peroxide-type STH defect (q = +2) in a-InGaZnO4 (3 K/ps quench), on atoms no more than a few Å from an O site at the VB top that originally had one Zn–O bond of 1.86 Å and In–O bonds of 2.03 and 2.10 Å by DD-PBE0 (remark: a learned potential made the glass; not checked against measurements, and a related check on crystals missed; one site in one model) -> transition level below conduction band (+2/0) 1.82 eV, transition level above valence band (+2/0) 1.68 eV
an O vacancy holding one H in amorphous In-Ga-Zn oxide (In:Ga:Zn = 1:4:1), mean over sites, Fermi level at the conduction band minimum, against ½O2 and ½H2 by HSE06 hybrid DFT (remark: a learned potential made the glass; not checked against measurements; some of its traps are shallow in r2SCAN, and may ionise in a larger cell) -> formation energy (charge -1) 4.63 eV
α-GaN, (Mg_Ga–V_Ga) defect complex, charge -1, spin 3/2, about C1 symmetry, nucleus: Mg with 4 N at 2.01 to 2.06 Å, part of the defect, 2.01 Å from the atom with the most spin by HSE06 hybrid DFT -> quadrupole coupling eQVzz/h of ²⁵Mg 4.65 MHz, field-gradient asymmetry η 0.26, net spin on the atom (in its Voronoi cell) 0.003 electrons, net s spin on the atom (in its PAW sphere) -0.002 electrons, net p spin on the atom (in its PAW sphere) -0.001 electrons, net d spin on the atom (in its PAW sphere) 0.001 electrons
fcc Ir(100) with an ordered adlayer of one H atom per primitive surface cell, primitive surface cell by r²SCAN + Boltzmann transport (remark: this method missed its lab check; the layer's order was imposed; the layer has no moiré or disorder to scatter from) -> diffuseness 1 - p of electron scattering (share of drift momentum lost, 0 if specular) 0.222, added resistivity times thickness per surface of a thick film 1.65 μΩ cm nm